Mg2GeO4 [R-3]
functional: optB88-vdW
remark: doubtful: it includes the strain energy of another functional's geometry
energy of formation: -2.59 eV per atom

MgIrO4 [P21/c]
functional: r²SCAN
lattice constant a: 5.567 Å
lattice constant b: 4.647 Å
lattice constant c: 5.408 Å
density: 7.193 g/cm³
mean distance to the nearest neighbour: 1.924 Å
β of the conventional cell: 112.2 °

In7P3As4 [Imm2], neutral As-on-In antisite (site 2 of 4), 28-atom cell, from the pure elements
functional: DFT-LDA
remark: doubtful: it includes the strain energy of another functional's geometry
defect formation energy: 1.72 eV

CoPtNiSi3 [R3m], neutral Si vacancy (next to 1 Co, 3 Ni, 3 Pt and 3 Si), 24-atom cell
functional: HSE12s
density of states within about 0.4 eV of the Fermi level: 0.361 states/eV per atom

Ru3B(110) surface [Cmcm], 8.0 Å slab
functional: HSE
calculated band gap: 0.00 eV

Sc3Zr2N4 [R-3m]
functional: r²SCAN
volume: 13.2 Å³ per atom

Sr3PtSn3 [P-1], Ca substituting for Sr (15-fold site), 1 in 12
functional: GGA-PBEsol
density of states within about 0.4 eV of the Fermi level: 0.436 states/eV per atom

Sr2Rh3PdGe4 [P-4m2]
functional: GGA-PBEsol
density of states within about 0.4 eV of the Fermi level: 0.619 states/eV per atom

Zr3NiCu2Al3 [P-62m]
functional: SevenNet-l3i5 (machine-learned potential)
shear modulus (Hill average): 28.74 GPa
Young's modulus (Hill average): 79.73 GPa
elastic constant C11: 141.6 GPa
elastic constant C12: 87.92 GPa
elastic constant C13: 117.3 GPa
elastic constant C33: 156.3 GPa

Y3PdAl3Si2, (10-10) film, about 12 Å thick (on the ordered crystal's own axes), with La for the outermost Y
functional: r²SCAN
work function: 2.12 eV

ordered InP0.25As0.75(010) surface [Pmn21], 17.1 Å slab
functional: HSE
ionization potential: 5.28 eV

WRh3(10-11) surface [P63/mmc], 9.6 Å slab
functional: r²SCAN
surface energy: 3.06 J/m²

SnPt3S8 [P2/m]
functional: r2SCAN+D3(BJ)
hole mass (harmonic mean over directions): 1.399 m_e

K2LaReN4(100) surface [I-4], 15.2 Å slab
functional: HSE
electron affinity: 1.36 eV

SrMnSb2 [P4/nmm], (100) surface, 6.5 Å film
functional: PET-OMat-S (machine-learned potential)
remark: not the ground state
surface energy: 0.59 J/m²

Zr6SiSb2(10-10) surface [P-62m], 13.0 Å slab
functional: vdW-DF2
remark: doubtful: it includes the strain energy of another functional's geometry
surface energy: 1.20 J/m²

RbTiSe2(001) surface [C2/c], 5.5 Å slab
functional: r2SCAN+rVV10
remark: doubtful: it includes the strain energy of another functional's geometry
surface energy: 0.69 J/m²

L21 TaCo2Ga(110) surface, 4.2 Å slab
functional: HSE
net moment: 0.50 μB per atom

TiCoNi2Si2 [P21/m]
functional: GGA-PBEsol
elastic Debye temperature: 526.5 K

Pb3Ti2SnO9 [Pmm2], S substituting for O (site 6 of 6), 1 in 18
functional: GW (G₀W₀@r2SCAN)
calculated widest gap near the Fermi level: 3.146 eV
calculated gap between filled and empty levels: 3.146 eV

Sc4PdIn3(110) surface [P4/mmm], 9.3 Å slab
functional: GGA-PBEsol
density of states within about 0.2 eV of the Fermi level: 0.860 states/eV per atom

TaPt [Cmcm], (110) surface, 10.8 Å film
functional: TASK
work function: 3.84 eV

Ca5In [P-1]
functional: r²SCAN
density of states within about 0.4 eV of the Fermi level: 0.819 states/eV per atom

Pd4Pt4Zn3 [Cm]
functional: r²SCAN
density: 14.38 g/cm³
mean distance to the nearest neighbour: 2.702 Å
lattice constant a: 8.717 Å
lattice constant b: 3.845 Å
lattice constant c: 10.05 Å
β of the conventional cell: 106.0 °

LiZnCl3 [Cmc21], sheet, number of layers: 1
functional: CHGNet 0.3.0+D3(BJ) (machine-learned potential)
cleavage energy: 0.16 J/m²

Ni3Sb2As2 [P21/c]
functional: GGA-PBEsol
elastic Debye temperature: 306.9 K

Co4P4Te3Se [Pc]
functional: SOGGA
energy of mixing from CoPSe and CoPTe in the Pbca structure: 18.69 meV/atom

Ga3Al4P7 [Imm2], In-for-Al substitution (InAl) (site 1 of 2), 1/8 substitution
functional: MACE-MPA-0+D3(BJ) (machine-learned potential)
substitution energy: 0.95 eV

TaSnSe4 [C2/m], sheet, 2-layer stack
functional: r2SCAN+D3(BJ)
remark: doubtful
work function: 5.37 eV

Sc6S5(110) surface [C2/m], 15.5 Å slab
functional: GGA-PBEsol
density of states within about 0.2 eV of the Fermi level: 0.624 states/eV per atom

Nb3V2Tl [Cmmm]
functional: optB88-vdW
calculated band gap: 0.00 eV

Hf4ZrS9Te [P3m1], neutral S vacancy (VS) (site 5 of 9), supercell size: 45 atoms, reference: pure elements
functional: HSE06+D3(BJ)
remark: doubtful: it includes the strain energy of another functional's geometry
defect formation energy: 4.96 eV